Crystal, Space group, Method, Result
Tl2GeTeO6, "R3, #146", r²SCAN+rVV10, hole effective mass in the ab plane 0.82 m_0; m_h* along c 0.41 m_0
Sn2TeS6, P-31m, r²SCAN+rVV10, hole effective mass in the ab plane 1.5 m_0; m_h* along c 0.80 m_0
Rb2TlTaO4, "I-4, #82", r2SCAN, hole effective mass in the ab plane 5.5 m_0; m_h* along c 18 m_0
Ba2MnTe3, "Cmcm, #63", r²SCAN+rVV10, b-axis hole effective mass 2.9 m_0; m_h* along c 5.0 m_0; hole effective mass along [100] 7.8 m_0